When Y3Pd2Zn intermetallic [#164] is calculated with DFT (r2SCAN), the DOS near EF (about ±0.4 eV) is 0.622 states/eV per atom.